First-principles data

the second intermediate in the aqueous cleavage of the V-O bond of VO(OH)2-OVO(OH)2 (a cluster model of V2O5) by HF, 3 further explicit waters, etchant at 1 mol/L, a path on which the metal first binds the new group; at this point: with the bond whole and a new group other than water on the metal
functional: ωB97M-V/SMD//B3LYP-D4
V-O Wiberg bond order (bond to the leaving group): 0.65
charge of the central V in Knizia's intrinsic atomic orbital scheme: 1.48 e
IAO charge q(O) of the leaving atom: -0.81 e
Wiberg bond order (WBO) of the new vanadium–fluorine bond: 0.60